Calculations on Ni_Rh (site 2 of 5) in Rh14FeMo (space group #123) (1 out of 28) with PET-OMat-S (machine-learned potential) yield a substitution energy of -0.14 eV. Calculations on the (100) surface of Mn5ZnGa2 (space group I4/mmm) (7.5 Å film) with DFT (PBEsol) (remark: doubtful: the cells may be in different spin or electronic states, so their differences needn't come from the stated change) yield a surface energy of 2.16 J/m2. With DFT (PBEsol), we obtain for the ZnFrI3 (0 1 0) surface (space group #36) (14.7-Å-thick slab) a surface energy of 0.06 J/m2. With r2SCAN meta-GGA, we obtain for Zn2Au4Ce (space group #139) a net magnetic moment of 0.14 μB/atom. With DFT-LDA, we obtain for a neutral O interstitial in TiCuAl5 (space group R3m) (28-atom cell) a density of states within about 0.4 eV of the Fermi level of 0.543 states/eV per atom. With Stillinger-Weber (force field), we obtain for Cd6S2SeTe3 (space group Cm) a volume of 29.7 Å³/atom. Calculations on Zn2HgTe3 (space group #156) with PET-OMat-S (machine-learned potential) yield a volume of 31.9 Å³/atom. Calculations on Mo_Pt (site 3 of 3) in PtS (space group #84) (1 out of 16) with HSE06 hybrid DFT yield a computed gap between filled and empty levels of 0.531 eV, a net spin moment of the cell of 4 μB and a largest spin moment on one atom of 2.970 μB. Calculations on neutral Va_C in ordered Hf1.5Zr0.5CN (space group #12) (relative to the pure elements, supercell of 32 atoms) with r2SCAN meta-GGA yield a formation energy of 2.13 eV. With DFT (PBEsol), we obtain for the PtNb4Ta5 (1 1 0) surface (space group #123) (9.3-Å-thick slab) a work function of 4.69 eV. Calculations on Sc_Pt in L12 Pt3Ti (space group #221) (1 out of 24) with r2SCAN meta-GGA yield a lattice constant a of 3.934 Å, a mean distance from the doped site to its 12 nearest neighbours of 2.810 Å and a change in volume per atom of 0.971 %. With r2SCAN meta-GGA, we obtain for Ni3Sn2 (space group C2/m) a density of states within about 0.4 eV of the Fermi level of 0.535 states/eV per atom.